Calculated properties

Calculations on Ni(001) on LiAlO2(100) (γ-LiAlO2 structure) with r2SCAN+rVV10 with HSE06 band edges yield an n-type SBH of 2.71 eV.

Calculations on a-Ba0.8La0.2O1.1 on top of 4H-SiC with r2SCAN with hybrid band edges (remark: a learned potential made the glass; this method failed a lab check: barrier for electrons) yield a conduction-band offset (Ba0.8La0.2O1.1 minus 4H-SiC) of -0.223 eV.